Simulation summary

Crystal & Space group & System & Functional & Result & experimental value \\
\hline
MoSeTe & - & nanosheet, uniaxial strain of +1.5% in the sheet plane, transverse to the shortest primitive vector, no Poisson relaxation & revPBE & mean electron mass 0.57 electron masses & - \\
triclinic Si2GeN4 & P1, #1 & ε_[010] = +1%, uniaxial & HSE06@PBE & calculated smallest direct gap 5.250 eV & - \\
Ti3V3Al2C4 & P3m1 & - & PET-OMat-S (machine-learned potential) & volume 11.9 Å³ per atom & - \\
tetragonal TiHf2N2O & I4/mmm, #139 & - & GGA-PBE & density of states within about 0.2 eV of the Fermi level 0.466 states/eV per atom & - \\
TaMoS4 & P-6m2 & - & GGA-PBE & density of states within about 0.2 eV of the Fermi level 0.390 states/eV per atom & - \\
tetragonal Mn2LaSi2 & I4/mmm, #139 & - & GGA-PBEsol & net moment 0.73 μB per atom & saturation moment per atom = 0.616 μB (ThCr2Si2 type, powder, 4.2 K, at 20 kOe, Faraday method) \\
NbReS4 & - & sheet, +1.2% biaxial strain in its plane & GGA-PBEsol & hole mass (harmonic mean over directions) 2.088 m_e; energy relative to the unstrained cell 3.940 meV/atom; mean in-plane stress, positive in tension 1.925 N/m & - \\
trigonal ordered Sn0.25Ge0.75 & P3m1, #156 & [1-100]–[0001] shear strain: +1.5% & r²SCAN & density of states within about 0.2 eV of the Fermi level 0.050 states/eV per atom & - \\